First-principles data

* Ti on Zr's site in amorphous Ru50Zr50, mean over sites: r2SCAN (remark: this method missed its lab check; a learned potential made the glass; only 1 site gave a value; sites were chosen for an easy hop of the host's atom) ΔQ relative to Zr self-diffusion (ΔEm − Eb, vacancy mechanism, Eb > 0 for attraction) 0.23 eV
* amorphous Ru50Zr50 with one Zr atom replaced by Nb, mean over sites: RPBE on r2SCAN geometries (remark: the same calculation in r2SCAN missed its lab check; a learned potential made the glass; only 1 site gave a value; sites were chosen for an easy hop of the host's atom) ΔQ relative to Zr self-diffusion (ΔEm − Eb, vacancy mechanism, Eb > 0 for attraction) 0.31 eV
* amorphous Ni50Zr50 with one Zr atom replaced by Ge, mean over sites: PBEsol on r2SCAN geometries (remark: the same calculation in r2SCAN missed its lab check; a learned potential made the glass; some hops differ from the host atom's; only 1 site gave a value; sites were chosen for an easy hop of the host's atom) ΔQ relative to Zr self-diffusion (ΔEm − Eb, vacancy mechanism, Eb > 0 for attraction) 0.10 eV